First-principles data

- InGaZnO4 with an amorphous structure, Zn atom (with a share of the trapped electrons; neighbours O at 1.89, 1.98 and 2.00 Å; nearest metal In at 2.68 Å; 2.27 Å from the defect) at an O vacancy holding one H (charge -1; as H on metal; the missing O was bonded to 1 In, 1 Ga and 2 Zn; nearest metals Ga at 2.0 Å, In at 2.1 Å, Zn at 2.3 Å, Zn at 2.4 Å and In at 3.6 Å): DFT-r2SCAN (remark: a learned potential made the glass; it may ionize in a larger cell; metals trap two of the electrons, and in HSE06 such forms are almost never as stable as charge +1) ns(defect) − ns(no defect) within the same atom's sphere 0.06
- intact Si–Si bond close to the SiO2/Si(001) interface, 0.2 Å into the amorphous SiO2 from interface 2, total charge 0, reaction: Si-Si + H2 → Si-H + H-Si: DFT-r2SCAN (remark: one path at one site in one model; not checked against measurements) energy of reaction (final minus initial state) 0.27 eV
- adsorbed layer of F atoms on Co/Si-terminated CoSi(100), surface cell area 1.17 nm²: RPBE//rev-vdW-DF2 (remark: not checked against measurements; the surface itself rearranges; at best metastable in rev-vdW-DF2; may include the slab's own magnetism) average formation energy per adsorbed species at 7.7 per square nanometre, relative to F2 in the gas phase -3.23 eV
- α-quartz SiO2 [P3221], Mg on Si's site next to Sn on Si's site, net spin 0 μB at charge 0 and 1 μB at charge -1: HISS (remark: it has rearranged away from the named sites; a lower electronic state was found; such values missed their lab check) reorganization energy in charge state 0, from the optimized geometry of charge state -1 4.57 eV, reorganization energy in charge state -1, from the optimized geometry of charge state 0 4.24 eV
- Ru [No. 194], freestanding 2.99 nm (0001) film, slab of 14 atomic layers, ordered N adlayer (7.9 atoms/nm²) on the top surface, 300 K, transport along [1-100]: RPBE on rescaled r²SCAN geometries (remark: not checked against measurements) Sharvin conductance per unit width 50.7 G₀/nm, Sharvin conductance per unit area 1.30 ×10¹⁵ S/m², ballistic conductance per unit area normalised by its bulk value 0.942, electrical conductivity normalized to the bulk value for the same constant relaxation time 0.717, ballistic conductance normalised by that of the bare film for the same transport direction 0.900
- elementary step CHNH2* + * → NH2* + CH* on Mo(321): harmonic transition-state theory on rev-vdW-DF2 (remark: this method missed its lab check on barriers) decadic logarithm of the forward rate coefficient in s⁻¹ at 200 °C 7.8, decadic logarithm of the forward rate coefficient in s⁻¹ at 300 °C 8.8, decadic logarithm of the forward rate coefficient in s⁻¹ at 400 °C 9.5, common logarithm of the rate constant of the back reaction in s⁻¹ per site, at 300 °C and unit coverages -7.0
- AlN(10-10) surface with each top-layer Al capped by one NH2 and each top-layer N by one H, band of the bend of NH bonded to three Al (the lower in wavenumber of 2 such; 2 modes per cell) at the reacting site before the step N-H* + SiMe3(NMe2) → N-SiMe3* + HNMe2, cell area 0.9 nm²: rev-vdW-DF2 harmonic vibrational frequency (intensity-weighted average) 938 cm^-1
- bare Cu(111), reaction NMe3 → C3H8N* + H* (by C-H scission; NMe3 = trimethylamine), 0.88 nm² cell, gas at 10 Pa: transition-state theory on optB88-vdW//r²SCAN+rVV10 (remark: r2SCAN+rVV10 missed its lab check on sticking probabilities) Arrhenius activation energy of the reaction from the adsorbed state at 250 °C 1.04 eV, log10[k(250 °C)/s⁻¹] for the adsorbed precursor state reacting 3.7, log10(k_rev/s⁻¹) at 250 °C 11.7, decadic logarithm of the reaction probability per incident molecule at 250 °C -5.4
- Ru(EtCp)2 adsorbed on bare θ-TaN(0001), ending in Ta, molecularly adsorbed at 1.12 per nm²: vdW-DF2 (remark: the same calculation in r2SCAN+rVV10 missed its lab check; partly dissociated, with a bond stretched by over 18%; the surface is metastable, as it has a lower form; at best metastable, as a reacted form is lower in r2SCAN+rVV10) adsorption energy (negative if bound) -1.99 eV
- the Pt adatom on Pt-terminated I4/mmm Pt2Si(101), ideal cut, lowest-energy termination: DFT-r2SCAN (remark: not checked against measurements; this ideal face wouldn't be stable in equilibrium) effective attempt frequency ν* (Vineyard) for migration across [010] 2.2 THz, ν_imag at the saddle point (magnitude), across [010] 1.5 THz
- gas-phase reaction Ti(NiPr2)4 → Ti(NHiPr)(NiPr2)3 + propene: transition-state theory on r²SCAN-D4//PBE0-D3(BJ) (remark: not checked against measurements) log10 of the HPL rate constant k∞ in s⁻¹ at 200 °C -16.4, log10 of the HPL rate constant k∞ in s⁻¹ at 300 °C -11.2, log10 of the HPL rate constant k∞ in s⁻¹ at 400 °C -7.4
- gaseous Ir(OH), name: hydroxoiridium: binary-encounter-Bethe (BEB) theory on Hartree-Fock orbitals with an ωB97M-V threshold (remark: not checked against measurements; its ionization threshold is unsure; Hartree-Fock's electronic state may differ from DFT's) kiz (Maxwellian, Te = 2 eV) 3.5e-16 m³/s, kiz (Maxwellian, Te = 3 eV) 2.4e-15 m³/s, kiz (Maxwellian, Te = 5 eV) 1.4e-14 m³/s, kiz (Maxwellian, Te = 10 eV) 6.3e-14 m³/s
- β-Ga2O3 [C2/m], N on O's site next to a vacancy of O, charge -1, at a 4-fold site of O and a 3-fold site of O, C1 symmetry, atom: the defect's N, with 4 Ga as neighbours: DFT-r2SCAN highest single-atom vibrational wavenumber with all other atoms frozen 796 cm^-1, Einstein-oscillator wavenumber ν̃_E for one atom vibrating along its second-stiffest axis in an otherwise rigid lattice 587 cm^-1, Einstein-oscillator wavenumber ν̃_E for one atom vibrating along its axis of smallest force constant in an otherwise rigid lattice 568 cm^-1
- antipolar Pbca phase of Hf0.5Zr0.5O2 with La substituted on 6.25% of the cation sites and 1.56% of the O sites vacant for charge compensation, epitaxially strained to the (001) plane of the polar phase at 0% biaxial strain, in its own lowest-energy orientation, single Hf15Zr15La2O63 SQS: r²SCAN+rVV10 effective coordination number (ECN) of La 6.6, average bond length lav of La 2.393 Å, effective coordination number (ECN) of Hf 6.8, average bond length lav of Hf 2.137 Å, effective coordination number (ECN) of Zr 6.6, average bond length lav of Zr 2.149 Å
- ZrO2 [P42/nmc], Be on Zr's site: r²SCAN with HSE06 band edges (remark: the host's gap may be too narrow; the carriers probably lie mostly on the host's atoms) (3+/4+) defect level above the top of the valence band 1.03 eV, (3+/4+) defect level below the bottom of the conduction band 4.67 eV
- Al in place of one Ti atom in the top plane of the Si/Ti-terminated C54-TiSi2(131) surface, lattice constants ordered a < b < c: r²SCAN+rVV10 on rescaled rev-vdW-DF2 geometries (remark: the same calculation in rev-vdW-DF2 missed its lab check on pure metals) energy to replace one titanium atom with aluminum using the elemental solids as reservoirs 0.94 eV, segregation energy ΔE_seg referenced to a like site 4.6 Å beneath the surface (negative values favour this site) -1.90 eV
- gaseous AlH2F, name: fluorodihydridoaluminium: ωB97M-V//ωB97X-D3(BJ) H 1s contribution to the hole orbital after ionisation without geometry relaxation 70 %, Al 3p contribution to the hole orbital after ionisation without geometry relaxation 18 %, F 2p contribution to the hole orbital after ionisation without geometry relaxation 8 %, RMS radius of the orbital vacated by vertical ionization 1.7 Å
- Mn occupying Ru sites at a symmetric tilt boundary in CsCl-type RuAl (Σ = 5, boundary plane (310), tilt axis [001]), solute coverage of 3.55 nm⁻²: PBEsol + Landauer transport (remark: the same calculation in r2SCAN missed its lab check on pure metals' clean boundaries; what a magnetic solute adds depends strongly on the functional; may not be converged) RA of the spin-up channel alone 4.25 fΩ m², spin-down resistance-area product 4.56 fΩ m²
- β-Si3N4 [P63/m], Bi on Si's site, net spin 1 μB at charge 0 and 0 μB at charge -1, in a metastable form at charge -1: DD-r²SCAN (remark: one charge is never the lowest (negative U); such values missed their lab check) spectral width of the emission at T = 0 K (e⁻ capture, initial q = 0) 0.45 eV, emission linewidth at 0 K for hole capture by the -1 charge state 0.48 eV
- In-Ga-O in the amorphous phase (In:Ga at. ratio 2:1), O atom (neighbours In at 2.07 Å (which has 6 O), In at 2.20 Å (6 O), In at 2.24 Å (6 O), In at 2.42 Å (5 O); 2.53 Å from the defect) at an O vacancy (charge +1; the missing O was bonded to 2 In and 1 Ga; nearest metals Ga at 1.9 Å, In at 2.0 Å, In at 2.7 Å, In at 3.3 Å and In at 3.5 Å): LAK on r²SCAN geometries (remark: not checked against measurements; a learned potential made the glass; it may ionize in a larger cell; this form is never the stable one in HSE06) ¹⁷O isotropic hyperfine coupling constant -58.0 MHz, ¹⁷O HFC tensor principal value of least magnitude -49.2 MHz, principal ¹⁷O hyperfine coupling constant of intermediate magnitude -49.6 MHz, principal value of A(¹⁷O) with the largest magnitude -75.2 MHz
- gaseous Te(OEt)2: PBE0-D3(BJ) dipole moment of the molecule, μ 0.18 D, HOMO energy, E_HOMO -6.04 eV, calculated energy difference between the LUMO and the HOMO 4.71 eV, vibrational zero-point energy 369.0 kJ mol⁻¹, standard molar entropy at 298 K 410 J/(mol K), harmonic ν̃ of the most intense IR band 1078 cm^-1
- pseudomorphic Ti/Ag(100), 1-ML overlayer: r²SCAN+rVV10 WF 3.98 eV, nearest-neighbour distance between first-layer atoms and substrate Ag atoms 2.86 Å, atoms-in-molecules (AIM) charge per atom of the first layer 0.61 e, abs(μ_spin) per atom (Hirshfeld, top layer) 1.99 μB, surface d-band center vs. EF, top layer 0.99 eV
- In-Ga-O in the amorphous phase (In:Ga at. ratio 1:5), Ga atom (bonded to 5 O at 1.87 to 1.99 Å), pristine, quenched model 2: HSE06 on r²SCAN geometries (remark: such values missed their lab check; a learned potential made the glass) gallium-71 quadrupolar coupling C_Q 17.1 MHz
- diamond cubic Si, substitutional niobium, charge -1, spin 1, about Td symmetry, nucleus: Si with 4 Si at 2.34 to 2.36 Å, 3.89 Å from the atom with the most spin, mean of 12 alike: DD-PBE0 on HSE06 geometries (remark: the isotropic part lacks core polarization) isotropic HFCC of ²⁹Si -24.1 MHz, anisotropic HF interaction constant b for ²⁹Si (defined by A∥ = a + 2b) -0.67 MHz